Task: estimate the r2SCAN result for monoclinic hafnium titanium tantalum nitride HfTi2TaN4 (P2/m, No. 10).
Answer: volume-normalised absorption cross-section of a small spherical particle in water over 400–700 nm 50 μm²/μm³ and volume-normalised absorption cross-section of a small spherical particle in water over 700–1350 nm 1.1 μm²/μm³

Q: What does r2SCAN give for NaYbSe2 (R-3m)?
A: The volume-normalised absorption cross-section of a small spherical particle in water over 400–700 nm is 2.6 μm²/μm³ and the volume-normalised absorption cross-section of a small spherical particle in water over 700–1350 nm is 10 μm²/μm³.

Q: What does r2SCAN give for tetragonal intermetallic PrIrIn5 (P4/mmm, No. 123)?
A: The volume-normalised absorption cross-section of a small spherical particle in water over 400–700 nm is 14 μm²/μm³ and the volume-normalised absorption cross-section of a small spherical particle in water over 700–1350 nm is 5.6 μm²/μm³.

Task: estimate the r2SCAN result for Sr6Mg7 (R-3m).
Answer: volume-normalised absorption cross-section of a small spherical particle in water over 400–700 nm 42 μm²/μm³ and volume-normalised absorption cross-section of a small spherical particle in water over 700–1350 nm 4.1 μm²/μm³

Q: What does r2SCAN give for tetragonal intermetallic MgHf2Zn2 (P4/mbm, No. 127)?
A: The volume-normalised absorption cross-section of a small spherical particle in water over 400–700 nm is 19 μm²/μm³ and the volume-normalised absorption cross-section of a small spherical particle in water over 700–1350 nm is 4.5 μm²/μm³.

Task: estimate the r2SCAN result for orthorhombic intermetallic Y3Pt3Zn (Cmcm, No. 63).
Answer: volume-normalised absorption cross-section of a small spherical particle in water over 400–700 nm 24 μm²/μm³ and volume-normalised absorption cross-section of a small spherical particle in water over 700–1350 nm 5.2 μm²/μm³

Task: estimate the r2SCAN result for hexagonal platinum aluminum silicide PtAl6Si2 (P-62m, No. 189).
Answer: volume-normalised absorption cross-section of a small spherical particle in water over 400–700 nm 6.6 μm²/μm³ and volume-normalised absorption cross-section of a small spherical particle in water over 700–1350 nm 3.3 μm²/μm³

Task: estimate the r2SCAN result for tetragonal nickel palladium aluminum arsenide Ni4PdAlAs (P4/mmm, No. 123).
Answer: volume-normalised absorption cross-section of a small spherical particle in water over 400–700 nm 16 μm²/μm³ and volume-normalised absorption cross-section of a small spherical particle in water over 700–1350 nm 3.0 μm²/μm³

Task: estimate the r2SCAN+rVV10 result for trigonal intermetallic YMg2Bi2 (P-3m1, No. 164).
Answer: volume-normalised absorption cross-section of a small spherical particle in water over 400–700 nm 11 μm²/μm³ and volume-normalised absorption cross-section of a small spherical particle in water over 700–1350 nm 8.8 μm²/μm³

Q: What does r2SCAN give for orthorhombic yttrium indium silicide Y4InSi3 (Pmm2, No. 25)?
A: The volume-normalised absorption cross-section of a small spherical particle in water over 400–700 nm is 14 μm²/μm³ and the volume-normalised absorption cross-section of a small spherical particle in water over 700–1350 nm is 8.1 μm²/μm³.

Q: What does r2SCAN give for cubic palladium tin phosphide Pd21Sn2P6 (Fm-3m, No. 225)?
A: The volume-normalised absorption cross-section of a small spherical particle in water over 400–700 nm is 19 μm²/μm³ and the volume-normalised absorption cross-section of a small spherical particle in water over 700–1350 nm is 4.8 μm²/μm³.

Q: What does r2SCAN give for tetragonal yttrium hafnium silicide Y2HfSi2 (P4/mbm, No. 127)?
A: The volume-normalised absorption cross-section of a small spherical particle in water over 400–700 nm is 15 μm²/μm³ and the volume-normalised absorption cross-section of a small spherical particle in water over 700–1350 nm is 6.2 μm²/μm³.

Task: estimate the r2SCAN result for hexagonal intermetallic Zr2Ta3Ru (P6_3/mmc, No. 194).
Answer: volume-normalised absorption cross-section of a small spherical particle in water over 400–700 nm 14 μm²/μm³ and volume-normalised absorption cross-section of a small spherical particle in water over 700–1350 nm 3.2 μm²/μm³

Task: estimate the r2SCAN result for NbVCrFe (F-43m).
Answer: volume-normalised absorption cross-section of a small spherical particle in water over 400–700 nm 11 μm²/μm³ and volume-normalised absorption cross-section of a small spherical particle in water over 700–1350 nm 4.1 μm²/μm³

Q: What does r2SCAN give for cubic intermetallic YMgNiZn (F-43m, No. 216)?
A: The volume-normalised absorption cross-section of a small spherical particle in water over 400–700 nm is 26 μm²/μm³ and the volume-normalised absorption cross-section of a small spherical particle in water over 700–1350 nm is 6.3 μm²/μm³.

Task: estimate the r2SCAN result for ErTiSi (P4/nmm).
Answer: volume-normalised absorption cross-section of a small spherical particle in water over 400–700 nm 14 μm²/μm³ and volume-normalised absorption cross-section of a small spherical particle in water over 700–1350 nm 5.7 μm²/μm³